Simulation summary

crystal, space group, system, lab value, method, remark, result
Ru2Al3, I4/mmm, "Mn substituting for Al (next to 6 Al and 8 Ru), 1 in 15", -, PBEsol, -, substitution energy 1.27 eV
(110) monoclinic F₈Ni₂Pt surface, C2/m, film thickness 10.8 Å, -, HSE06, not the ground state, mean distance to the nearest neighbour 1.922 Å; distance between the film's outermost nuclei 10.30 Å; shortest distance between two atoms 1.873 Å
hexagonal IrScSn, P-62m, -, -, PBEsol, -, formation energy -0.83 eV per atom
trigonal S₉SeSn₅, P3m1, "In_Sn defect (site 5 of 5), 1 of 15 replaced", -, r²SCAN, doubtful: it includes the strain energy of another functional's geometry, substitution energy 0.74 eV
triclinic C₇Hf₅Ti₂, P-1, "Ta_Hf defect (site 3 of 3), 1 of 10 replaced", -, BLYP, doubtful: it includes the strain energy of another functional's geometry, substitution energy 0.39 eV
rhombohedral C₅Ti₈, R-3m, "Pt_Ti defect (3-fold site), 1 of 16 replaced", -, SOGGA, doubtful: it includes the strain energy of another functional's geometry, substitution energy 1.07 eV
Fe2Si, P4/mmm, "(110) surface, 7.8 Å film", -, PBEsol+DMFT, -, largest lasting moment of a d shell in the paramagnet 2.412 μB; largest instantaneous moment of a d shell 2.681 μB
(11-20) hexagonal close-packed Sn surface, -, film thickness 10.1 Å, "Sn (white tin, I41/amd): work function 4.4 eV", PBEsol, -, work function 4.03 eV